DFT results

Sr$_2$Cu$_2$GeSi [P4mm] was studied in r2SCAN, where its density equals 5.057 g/cm³, its mean distance to the nearest neighbour equals 2.696 Å, its lattice constant a equals 4.330 Å, its lattice constant c equals 7.061 Å and its mean distance from the Cu site to its 4 nearest neighbours equals 2.501 Å. LaLuCo$_2$Si$_2$ [Imma] was studied in r2SCAN, where its density equals 7.296 g/cm³, its mean distance to the nearest neighbour equals 2.497 Å, its lattice constant a equals 5.436 Å, its lattice constant b equals 5.451 Å, its mean distance from La to its 8 nearest neighbours equals 3.083 Å and its mean distance from Lu to its 8 nearest neighbours equals 2.860 Å.